DFT results

Q: What does HISS+SOC give for CoRhAs2 [Pmn21]?
A: The calculated band gap Eg is 0.00 eV.

Q: What does r²SCAN give for TaNbBi2 [Pmm2]?
A: The maximum first-shell bond length around niobium is 2.881 Å.

Q: What does LDA give for Cu3Ag [No. 47]?
A: The formation enthalpy is 0.07 eV atom⁻¹.

Q: What does GGA-PBEsol give for HgCdS2 [No. 5] (+1.2% isotropic strain within the (010) plane)?
A: The V/N is 22.2 Å³ per atom.

Q: What does r²SCAN give for AuAgSr2O4 [No. 12] (remark: doubtful)?
A: The low-frequency dielectric constant is 16.1.

Q: What does GFN1-xTB (tight binding) give for AlIn3NP3 [No. 8] (applied [001]–[010] shear of +5.4%) (remark: without LO-TO splitting)?
A: The maximum zone-center phonon frequency (no LO-TO splitting) is 393 1/cm.

Q: What does PBEsol0+SOC give for Mg2AsP7 [No. 1] (-1% isotropic strain within the (001) plane)?
A: The V/N is 19.4 Å³ per atom.

Task: estimate the r²SCAN result for RbMgCsF4 [I4mm] (on the lattice of RbMgTlF4).
Answer: low-frequency dielectric constant 5.6

Task: estimate the PET-MAD-S 1.6+D3(BJ) (machine-learned potential) result for ZnCdRb2As2 [No. 187].
Answer: V/N 29.5 Å³ per atom

Q: What does LDA give for Sc3Pt2Al [Immm] (-3% biaxial strain in the (001) plane)?
A: The density of states within about 0.2 eV of the Fermi energy is 0.629 states/eV per atom, the E(ε) − E(0) is 20.33 meV atom⁻¹ and the direction-averaged in-plane stress σip (positive for tension) is -6.265 GPa.

Q: What does HSE give for AgCuSrBa [No. 216]?
A: The calculated band gap Eg is 0.00 eV.

Q: What does GGA-PBEsol give for K2CsP [No. 225]?
A: The compression modulus is 17 GPa.